Calculated properties

Formula & Space group & Case & Method & Remark & Result \\
\hline
ordered PbS$_{0.25}$Te$_{0.75}$ & C2/m, no. 12 & - & r²SCAN & - & frequency of the lowest Γ-point optical mode (negative values denote imaginary frequencies) -26.29 cm⁻¹ \\
LiThNSe & R$\bar{3}$m, no. 166 & - & MACE-MPA-0+D3(BJ) (machine-learned potential) & - & atomic volume 18.8 Å³/atom \\
Hf$_{3}$S$_{2}$Se$_{3}$Te & P3m1, no. 156 & - & HSE06+D3(BJ) & - & atomic volume 23.6 Å³/atom \\
lead(II) chloride & P2$_{1}$/m, no. 11 & +1.5% biaxial strain in the (100) plane & SevenNet-l3i5 (machine-learned potential) & without LO-TO splitting & highest Γ-point phonon frequency 178 cm⁻¹ \\
MgCdSTe & P3m1 & -0.5% uniaxial strain along [0001] & HSE06 & - & atomic volume 29.1 Å³/atom \\
Ir$_{2}$CuAl & P4mm, no. 99 & - & GGA-PBEsol & - & atomic volume 13.1 Å³/atom \\
Sr2Mn2OSe2F2 & I4/mmm & - & HSE06 & without LO-TO splitting & highest Γ-point phonon frequency 441 cm⁻¹ \\
NiAs-type scandium monotelluride & - & - & MS-B86bl & - & atomic volume 25.9 Å³/atom \\
NbRuMo$_{2}$ & F$\bar{4}$3m, no. 216 & - & LAK & - & atomic volume 16.4 Å³/atom \\
SrN2 & C2/c & - & r²SCAN & - & density 4.194 g/cm³; nearest-neighbor distance averaged over all atoms 1.643 Å; unit cell dimension a 6.660 Å; lattice constant b 4.141 Å; unit cell dimension c 6.850 Å; lattice angle β of the conventional cell 104.2 deg \\
SrLaCu$_{2}$Sb$_{2}$ & P$\bar{3}$m1, no. 164 & - & vdW-DF-cx & - & atomic volume 25.0 Å³/atom \\
Ti$_{3}$Cu$_{2}$Al & P4/mmm, no. 123 & - & GGA-PBEsol & - & atomic volume 14.4 Å³/atom \\
ordered Sn$_{0.25}$Ge$_{0.75}$O & P1, no. 1 & +0.75% biaxial strain in the (001) plane & r2SCAN+rVV10 & - & frequency of the lowest Γ-point optical mode (negative values denote imaginary frequencies) 95.21 cm⁻¹ \\
B4PAs2Sb & R3m & +1% biaxial strain in the (11-20) plane, other dimensions held & GGA-PBEsol & - & frequency of the lowest Γ-point optical mode (negative values denote imaginary frequencies) 89.64 cm⁻¹ \\
Sn$_{3}$MnO & Pm$\bar{3}$m, no. 221 & - & HSE06 & - & frequency of the lowest Γ-point optical mode (negative values denote imaginary frequencies) -139.5 cm⁻¹ \\
BaNaN & I4mm & - & revM11 & - & calculated direct band gap 6.072 eV \\
CsO2F2 & C2/m & on the lattice of RbO2F2 & HSE06 & - & frequency of the lowest Γ-point optical mode (negative values denote imaginary frequencies) -100.8 cm⁻¹ \\
GeSe2 & P63mc & -4.5% biaxial strain in the (0001) plane & r2SCAN+rVV10 & - & density of states N(E) averaged over approximately E$_{F}$ ± 0.2 eV 0.232 states/eV per atom; elastic strain energy 54.97 meV atom⁻¹; average in-plane stress (σ$_{xx}$ + σ$_{yy}$)/2 (tensile > 0) -9.207 GPa \\
WRu$_{4}$Al$_{3}$ & I4/mmm, no. 139 & -2.25% uniaxial strain along [100] & GGA-PBEsol & without LO-TO splitting & highest Γ-point phonon frequency 372 cm⁻¹ \\
NaLiSe & F$\bar{4}$3m, no. 216 & - & GGA-PBEsol & - & E$_{form}$ -1.09 eV per atom \\
TaNiCu$_{2}$ & P4mm, no. 99 & - & r2SCAN-L & - & calculated bandgap 0.00 eV \\
Sc3IrGa2Al3 & P-62m & - & PET-OMat-S (machine-learned potential) & - & K$_{0}$ 99 GPa \\
BaCaAgBi & F$\bar{4}$3m, no. 216 & - & TM & - & atomic volume 31.5 Å³/atom \\
Ga$_{2}$SiSe & I$\bar{4}$2d, no. 122 & +1% biaxial strain in the (100) plane & r²SCAN & - & unit cell dimension c 11.60 Å; density 4.376 g/cm³; nearest-neighbor distance averaged over all atoms 2.435 Å; shortest Si–neighbor distance in the first coordination shell 2.391 Å; largest Si–ligand distance in the first coordination shell 2.393 Å; ε$_{zz}$ (z normal to the (100) plane) -0.963 % \\